RPBE ΔSCF on r²SCAN+rVV10 geometries run on gaseous trimethoxyphosphine (P(OMe)3), P atom (bonded to 3 O), one molecule in free space finished: core-level P 2p3/2 binding energy (from the vacuum level, calibrated to one measured line) = 138.02 eV, core-level P 2p3/2 binding-energy shift (relative to P bonded to 3 H in gaseous PH3) = 0.98 eV
HSE06 ΔSCF on r²SCAN+rVV10 geometries run on clean (110) surface of InP, surface P atom (bonded to 3 In, and to Mo of the adsorbate; 0.4 Å below the adsorbate-free surface's top heavy atom) beside the adsorbed product of the step MoO2Cl2 → MoO2Cl* + Cl*, at a coverage of 0.68/nm² (remark: its lab check passed, but had no case like this; the product may have lower forms) finished: core-level P 2p3/2 binding energy (from the vacuum level of the adsorbate-free surface, calibrated to one measured line) = 134.07 eV, core-level P 2p3/2 binding-energy shift (relative to the substrate's own line) = 0.72 eV
HSE06 ΔSCF on r²SCAN+rVV10 geometries run on surface of dried amorphous SiO2, with exposed Si atoms under strain and 1.4 free OH per square nanometre, P atom (in C4H10O3P; bonded to 3 O and C) of reacted BuPO3H2 (split into C4H10O3P (on Si) and H (on O)), at a coverage of 0.69/nm² (remark: its lab check passed, but had no case like this; one small patch, and a learned potential made the glass; the surface is metastable, as it has a lower form; other products may be lower) finished: core-level P 2p3/2 binding energy (from the vacuum level of the adsorbate-free surface, calibrated to one measured line) = 139.76 eV
PBEsol ΔSCF on r²SCAN+rVV10 geometries run on bare C54-TiSi2(001), P atom (in PH2; bonded to 2 H, and to Si and Ti of the surface) of reacted PH3 (split into PH2 (on Si and Ti) and H (on Si and Ti)), coverage 0.64 per nm² (remark: its lab check passed, but had no case like this; the thin slab distorts; the surface is metastable, as it has a lower form; other products may be lower) finished: core-level P 2p3/2 binding energy (from the Fermi level, calibrated to one measured line) = 129.83 eV
PBEsol ΔSCF on HSE06 geometries run on HfO2/SiO2 on Si0.75Ge0.25(001) pseudomorphically strained to Si, added P atom (bonded to 1 O at 1.63 Å and 2 Ge at 2.36 Å; 0.3 Å into the Si0.75Ge0.25 from the Si0.75Ge0.25/SiO2 interface at the channel's lower face) at a Si dangling bond (backed by two Ge and one O) with P in place of the Si (charge 0; 0.3 Å into the Si0.75Ge0.25 from the Si0.75Ge0.25/SiO2 interface at the channel's lower face) in a stack (remark: atoms' shifts narrowly missed their lab check; one small model of the interface; the alloy is an ordered stand-in) finished: core-level P 2p3/2 binding energy (from the valence band maximum of Si0.75Ge0.25, calibrated to one measured line) = 130.12 eV
r²SCAN ΔSCF on r²SCAN+rVV10 geometries run on gaseous phosphorus trifluoride (PF3), P atom (bonded to 3 F), one molecule in free space finished: core-level P 2p3/2 binding energy (from the vacuum level, calibrated to one measured line) = 141.84 eV, core-level P 2p3/2 binding-energy shift (relative to P bonded to 3 H in gaseous PH3) = 4.80 eV, initial-state part of the P 2p3/2 shift (relative to P bonded to 3 H in gaseous PH3) = 4.02 eV, final-state (screening) part of the P 2p3/2 shift (relative to P bonded to 3 H in gaseous PH3) = 0.78 eV
PBEsol ΔSCF on r²SCAN+rVV10 geometries run on bare Mo(110), P atom (bonded to 4 Mo of the surface) of reacted PH3 (split into P (on Mo) and 3 × H (on Mo)), coverage 0.89 per nm² (remark: its lab check passed, but had no case like this; other products may be lower) finished: core-level P 2p3/2 binding energy (from the Fermi level, calibrated to one measured line) = 128.23 eV